First-principles data

Pt5Pd3 (P4/mmm, tetragonal), (110) facet, 5.9 Å slab; GGA-PBEsol; E_surf 2.17 J/m^2
LaRhAsO (P4/nmm, tetragonal), (100) facet, 4.1 Å slab; AM05 (remark: doubtful: it includes the strain energy of another functional's geometry); E_surf 1.09 J/m^2
MoCoGe4 (Pmc21, orthorhombic), (110) facet, 9.5 Å slab; HISS (remark: doubtful: it includes the strain energy of another functional's geometry); E_surf 1.41 J/m^2
Sr2PbGe2 (Cmmm, orthorhombic), (100) facet, 6.0 Å slab; MACE-MPA-0 (machine-learned potential); E_surf 0.59 J/m^2
Sc4Ru2PdGa (R-3m, rhombohedral), (11-20) facet, 6.8 Å slab; PET-OMAD-S (machine-learned potential); E_surf 1.59 J/m^2
Cd2ZnTe3 (C2), (100) surface, 6.7 Å film; bond-order (force field); E_surf 0.63 J/m^2
CaIrGa3 (I4mm, tetragonal), (100) facet, 4.2 Å slab; GGA-PBEsol; E_surf 1.06 J/m^2
Y2FeNiGe4 (Amm2, orthorhombic), (010) facet, 10.2 Å slab; r²SCAN (remark: doubtful: the cells may differ in a second way, such as a distortion that only some of them made, so their differences needn't come from the stated change); E_surf 1.08 J/m^2
NdO2 (C2/m), (010) surface, 4.0 Å film; GGA-PBEsol; E_surf 0.92 J/m^2
Lu2Zr2O7 (C2/m, monoclinic), (110) facet, 10.9 Å slab; HSE; E_surf 1.20 J/m^2
Ca2MgSbBi (Cmc21, orthorhombic), (010) facet, 8.7 Å slab; HSE; E_surf 0.58 J/m^2
ordered InAs0.5Sb0.5 (I-42d, tetragonal), (110) facet, 13.4 Å slab; PET-OMAD-S (machine-learned potential); E_surf 0.46 J/m^2
La8Al2Ge (C2/m, monoclinic), (001) facet, 6.7 Å slab; HSE (remark: doubtful: it includes the strain energy of another functional's geometry); E_surf 0.85 J/m^2
Sc3Zn7Ga2 (C2/m), (100) surface, 12.7 Å film; DFT-LDA (remark: doubtful: it includes the strain energy of another functional's geometry); E_surf 1.61 J/m^2
Pt5Ni4Cu (P4/mmm, tetragonal), (110) facet, 5.7 Å slab; HSE (remark: doubtful: it includes the strain energy of another functional's geometry); E_surf 1.88 J/m^2
BaSbO2Cl (Cmcm, orthorhombic), (100) facet, 11.6 Å slab; GGA-PBEsol; E_surf 0.80 J/m^2
Zr2Sn (I4/mcm, tetragonal), (101) facet, 6.6 Å slab; r²SCAN; E_surf 1.59 J/m^2
CoPdSi (P4/nmm, tetragonal), (100) facet, 7.0 Å slab; BEEF-vdW (remark: doubtful: it includes the strain energy of another functional's geometry); E_surf 1.96 J/m^2
Ti6MoCo5 (Cmmm, orthorhombic), (010) facet, 18.8 Å slab; HSE (remark: doubtful: it includes the strain energy of another functional's geometry); E_surf 1.98 J/m^2
Fe8Sn (I4/mmm, tetragonal), (001) facet, 7.1 Å slab; r²SCAN; E_surf 2.02 J/m^2
Pb4Se3Te (P4/mmm), (110) surface, 9.3 Å film; r²SCAN; E_surf 0.26 J/m^2
Mg2Rh2Al (P4/mbm), (100) surface, 9.4 Å film; DFT-LDA (remark: doubtful: it includes the strain energy of another functional's geometry); E_surf 2.06 J/m^2
CrIr2Zn (P4/mmm, tetragonal), (110) facet, 5.8 Å slab; PBEsol+SOC (remark: doubtful); E_surf 2.89 J/m^2
ScZrCu4Ga2 (P-6m2, hexagonal), (11-20) facet, 8.3 Å slab; r²SCAN; E_surf 1.81 J/m^2
V2CoPd (P4/mmm, tetragonal), (110) facet, 5.5 Å slab; HSE12s (remark: doubtful: it includes the strain energy of another functional's geometry); E_surf 2.41 J/m^2
In3Ga2As4Sb (Cm, monoclinic), (010) facet, 6.4 Å slab; PET-OMat-S (machine-learned potential); E_surf 0.47 J/m^2
Ti4Ru5Si (P4/mmm), (101) surface, 11.9 Å film; GGA-PBEsol; E_surf 3.20 J/m^2
Mg3RuPd2Sn3 (P-62m), (10-10) surface, 13.1 Å film; r2SCAN+SOC (remark: doubtful: it includes the strain energy of another functional's geometry); E_surf 1.11 J/m^2
Nb5Mo4Fe (P4/mmm), (110) surface, 9.0 Å film; HSE (remark: doubtful: it includes the strain energy of another functional's geometry); E_surf 2.69 J/m^2
Sc2RuIn (P4/mmm), (110) surface, 6.9 Å film; AM05 (remark: doubtful: it includes the strain energy of another functional's geometry); E_surf 1.68 J/m^2
Rb2NiSb2 (Cmcm, orthorhombic), (100) facet, 7.3 Å slab; r²SCAN; E_surf 0.19 J/m^2
TiTaIr2 (P4/mmm, tetragonal), (110) facet, 8.2 Å slab; HISS (remark: doubtful: it includes the strain energy of another functional's geometry); E_surf 3.18 J/m^2